Simulation summary

| Compound | System | Theory | Remark | Initial-state indium 1s core-electron binding energy minus its mean value in the film without defects [eV] | In 1s BE shift (initial state only, same atom, defective minus pristine) [eV] |
|---|---|---|---|---|---|
| InGaZnO4 (amorphous) | In atom (bonded to 6 O; 3.96 Å from the defect) at interstitial H (charge -1; as a hydroxyl; nearest metals Ga at 2.3 Å, In at 2.8 Å, In at 2.9 Å, In at 3.2 Å and In at 3.3 Å) | r2SCAN | not checked against measurements; a learned potential made the glass; it may ionize in a larger cell; metals trap two of the electrons, and in HSE06 such forms are almost never as stable as charge +1; without the cell's charged background, about 0.2 eV higher per unit of positive charge; with the core hole its sign may differ | 0.24 | 0.01 |